[GGA-PBEsol] α-cristobalite SiO2, (001) slab, 5.3 Å thick: specific surface energy = 2.07 J m-2; vs experimental value: SiO2 (amorphous): mean surface energy = 0.259 J/m² (296 K, surface in air, HF solution calorimetry)
[GGA-PBEsol] Mo2WTa2 (Fmmm), (010) slab, 9.1 Å thick: specific surface energy = 2.96 J m-2
[GGA-PBE] NiLaSi (I4_1md), (110) slab, 7.3 Å thick (remark: doubtful: it includes the strain energy of another functional's geometry): specific surface energy = 1.14 J m-2
[WC] NaInO2 (R-3m), (10-10) surface, 4.7 Å film (remark: doubtful: it includes the strain energy of another functional's geometry): specific surface energy = 1.58 J m-2
[r²SCAN] Pd5PtSi3 (Amm2), (010) slab, 5.6 Å thick: specific surface energy = 1.59 J m-2
[SCC-DFTB (tight binding)] 2H-Ag, (0001) slab, 14.4 Å thick: specific surface energy = 1.07 J m-2; vs experimental value: Ag (Fm-3m): mean surface energy = 1.14 J/m²
[RPBE+D3] GaIn2Sb3 (P3m1), (11-20) slab, 4.5 Å thick (remark: doubtful: it includes the strain energy of another functional's geometry): specific surface energy = 0.44 J m-2
[r²SCAN] wurtzite CdTe (P6_3mc), (10-10) slab, 12.1 Å thick: specific surface energy = 0.24 J m-2